[ωB97X-D3(BJ)] gaseous Co(CO)2(NO)(PH3)⁻, doublet, anion of: dicarbonyl(nitrosyl)(phosphine)cobalt: smallest C-Co-P angle = 107 degrees, largest C-Co-P angle = 111 degrees, N-Co-P angle = 102 degrees